1. CsKNaAs (P-3m1), on the lattice of CsKNaP: HSE06 calculated E$_g$ (direct) 0.668 eV